| Formula | Symmetry | System | Functional | Remark | Result | experimental value |
|---|---|---|---|---|---|---|
| VSiO(PO₄)₂ | P4/ncc | - | r2SCAN+U | - | compression modulus 36 GPa | - |
| Sr₃Ru₄Sn₁₃(100) slab | Pm3̄n | slab: large | RPBE | - | H adsorption energy (RPBE) -0.37 eV; E_ads of CH₃ (RPBE) 0.73 eV; RPBE-calculated ΔE_ads(H) − ΔE_ads(CH₃) -1.09 eV | - |
| Li3Al2SbTe2Br2 | I-4m2 | - | HSE06 | - | calculated band gap 2.23 eV | - |
| MgGeV₂O₈ | C2/m | - | HSE06 | - | cell volume per atom 11.7 Å³/atom | - |
| ordered BaMg₀.₅Zn₀.₅AsF | P4̄m2 | - | DD-r2SCANH with spin-orbit coupling | - | calculated band gap 2.31 eV | - |
| ErHfN₂ | R3̄m | neutral missing N atom, μ_N at the N-rich limit | r2SCAN | - | E_f 4.55 eV | - |
| TiNb2Co2NiSi3 | Pnma | - | r2SCAN | - | net magnetic moment μ 0.00 Bohr magnetons per atom | - |
| AgAl2O4 | P21/m | - | r2SCAN | - | G 55 GPa; Young's modulus 144 GPa | - |
| HgIn₂TiS₆ | I4₁/amd | - | r2SCAN+rVV10 | - | net magnetic moment μ 0.00 Bohr magnetons per atom | - |
| La3Pd2 | C2/m | - | r2SCAN | - | formation enthalpy -0.67 eV atom⁻¹ | - |
| Ni5Rh2O8 | P-1 | - | r2SCAN+U | - | cell volume per atom 9.9 Å³/atom | - |
| Sc₄Cr₅MoO₂₄ | P1 | - | r2SCAN+rVV10 | - | compression modulus 32 GPa | - |
| TiNb3O4 | I4/mmm | - | r2SCAN | - | cell volume per atom 12.2 Å³/atom | - |
| Sc₄TaC₄(100) slab | C2/m | - | PBEsol | - | specific surface energy 1.36 J m⁻² | - |
| CrCl₂F | Immm | - | r2SCAN+U+rVV10 | - | mass per unit volume 3.13 g cm⁻³; energy relative to competing phases 20 meV per atom | - |
| CoBi₃(010) slab | P2₁/c | - | r2SCAN+rVV10 | - | specific surface energy 0.31 J m⁻² | - |
| BaCu₃O₄(001) slab | Cmmm | - | r2SCAN+U+rVV10 | may be polar | specific surface energy 1.06 J m⁻² | - |
| Ba₇Cu₄Ir₄SbO₂₄ | P1 | - | r2SCAN+U | - | compression modulus 113 GPa | - |
| CuBe₂BS₄ | Pmn2₁ | Cu-site Ni | the study of a defect (r2SCAN, along one configuration coordinate) | - | room-temperature spectral width of the acceptor emission 0.30 eV; Huang–Rhys parameter S of the defect center 4.5 | - |
| TiNbAl₂ | Amm2 | - | r2SCAN | - | G 60 GPa; Young's modulus 157 GPa | - |
| ScHfPt₂ | Fm3̄m | - | r2SCAN | - | cell volume per atom 18.0 Å³/atom | - |
| SrSO₄ | Cmcm | - | HSEsol | - | calculated minimum direct band gap 8.09 eV; mass per unit volume 3.57 g cm⁻³; energy relative to competing phases -310 meV per atom | SrSO4 (celestite, Pnma): density 4 g/cm³ (specific gravity) |
| Mn₃(AsO₄)₂ | P2₁/c | - | r2SCAN+U | - | calculated minimum direct band gap 2.43 eV; calculated Eg (with SOC) 2.26 eV | - |
| Cs₆Rb₈Si₄Te₃F₂₄ | R3̄m | - | r2SCAN | - | cell volume per atom 25.2 Å³/atom | - |